Computed values

Task: estimate the PET-OMAD-S (machine-learned potential) result for CuH2AsO4 (Pna21, no. 33) (-1.5% uniaxial strain along [010], other dimensions held).
Answer: strain energy Es 0.572 meV atom⁻¹ and stress along the uniaxial loading direction (positive for tension) -0.963 GPa

Task: estimate the EAM (force field) result for L12 AuCu3 (Pm-3m, no. 221) (+2% uniaxial strain along [001]).
Answer: strain energy Es 1.495 meV atom⁻¹ and stress along the uniaxial loading direction (positive for tension) 1.885 GPa

Task: estimate the PET-OMat-S (machine-learned potential) result for GeSi5N8 (I-4) (+4.5% biaxial strain in the (100) plane).
Answer: strain energy Es 44.97 meV atom⁻¹ and average in-plane normal stress (+ tensile, − compressive) 15.77 GPa

Task: estimate the SevenNet-0 (machine-learned potential) result for MnFeCr4S8 (F-43m, no. 216) (-3% uniaxial strain along [110], other dimensions held) (remark: not the ground state).
Answer: strain energy Es 3.851 meV atom⁻¹ and stress along the uniaxial loading direction (positive for tension) -2.261 GPa

Q: What does rigid-ion Morse (force field) give for SrSnO3 (Imma, no. 74) (+2.4% uniaxial strain along [100])?
A: The strain energy Es is 5.283 meV atom⁻¹ and the stress along the uniaxial loading direction (positive for tension) is 5.234 GPa.

Q: What does PET-OMAD-S (machine-learned potential) give for zincblende AlP (F-43m, no. 216) (+0.8% uniaxial strain along [110])?
A: The strain energy Es is 0.412 meV atom⁻¹ and the stress along the uniaxial loading direction (positive for tension) is 0.859 GPa.

Q: What does MACE-MPA-0 (machine-learned potential) give for hieratite (K2SiF6) (+3% uniaxial strain along [111])?
A: The strain energy Es is 0.995 meV atom⁻¹ and the stress along the uniaxial loading direction (positive for tension) is 0.677 GPa.

Task: estimate the MACE-MPA-0 (machine-learned potential) result for Fe2Ni2N (P4/mmm) (+2.4% biaxial strain in the (001) plane).
Answer: strain energy Es 8.516 meV atom⁻¹ and average in-plane normal stress (+ tensile, − compressive) 5.462 GPa

Task: estimate the DFT-LDA result for Pb2SeTe (P4mm, no. 99) (+1% uniaxial strain along [001], other dimensions held).
Answer: strain energy Es 0.784 meV atom⁻¹ and stress along the uniaxial loading direction (positive for tension) 0.813 GPa

Task: estimate the PET-OMat-S (machine-learned potential) result for CoCu2Al2 (R3m) (-1% biaxial strain in the (0001) plane).
Answer: strain energy Es 1.822 meV atom⁻¹ and average in-plane normal stress (+ tensile, − compressive) -2.293 GPa

Task: estimate the WC result for LaLuO3 (P3m1, no. 156) (-1% biaxial strain in the (0001) plane).
Answer: strain energy Es 2.627 meV atom⁻¹ and average in-plane normal stress (+ tensile, − compressive) -2.820 GPa

Task: estimate the DFT-LDA result for H4MgZnO4 (C2/m) (+0.75% uniaxial strain along [010]).
Answer: strain energy Es 0.205 meV atom⁻¹ and stress along the uniaxial loading direction (positive for tension) 1.170 GPa